We ran HSE06 ΔSCF on r2SCAN+rVV10 geometries on a Si atom (in C6H17N2Si; bonded to 2 C and 2 N, and to N of the surface) of reacted SiMe2(NMe2)2 (split into C6H17N2Si (on N and Si) and H (on N)) on bare β-Si₃N₄ (0001) surface (surface coverage 0.67 nm⁻²) (remark: its lab check passed, but had no case like this; the surface is metastable, as it has a lower form; other products may be lower) and found that its Si 2p3/2 binding energy (referenced to the vacuum level of the adsorbate-free surface, calibrated to one measured line) is 107.69 eV and its Si 2p3/2 binding energy shift relative to the substrate peak is 0.88 eV. We ran HSE06 ΔSCF on r2SCAN+rVV10 geometries on a surface Si atom (bonded to F and 3 Si, and to N of the adsorbate; 1.1 Å below the adsorbate-free surface's top heavy atom) beside intact adsorbed Sn(NMe2)4 on Si(100)-(2×1):F with F–Si–Si–F dimers (surface coverage 0.85 nm⁻²) (remark: its lab check passed, but had no case like this; at best metastable, as a reacted form is lower) and found that its Si 2p3/2 binding energy (referenced to the vacuum level of the adsorbate-free surface, calibrated to one measured line) is 107.11 eV and its Si 2p3/2 binding energy shift relative to the substrate peak is 1.39 eV. When a surface Si atom (bonded to Si and 2 Ge, and to O of the adsorbate; level with the adsorbate-free surface's top heavy atom) beside reacted HCHO (turned into CH3O (with H from the slab, on Si)) on Si₀.₅Ge₀.₅(100)-(2×1) slab whose dimer atoms each carry one H (surface coverage 0.82 nm⁻²) is calculated with PBEsol ΔSCF on r2SCAN+rVV10 geometries (remark: one random arrangement of the alloy; other products may be lower), the Si 2p3/2 binding energy (referenced to the vacuum level of the adsorbate-free surface, calibrated to one measured line) is 104.77 eV and the Si 2p3/2 binding energy shift relative to the substrate peak is 0.69 eV.